crystal & case & method & remark & E$_{seg}$ relative to the most stable site in bulk W (negative if bound) [eV] \\
\hline
interstitial C impurity at the asymmetric Σ75 grain boundary (3 $\bar{4}$ 0)/(2 $\bar{1}$1 10) of bcc W, misorientation angle 52.2° & site 70 of 135, sorted from most to least stable with an ML potential, 0.66 solute atoms nm⁻² & PBEsol & not checked against measurements & -1.50 \\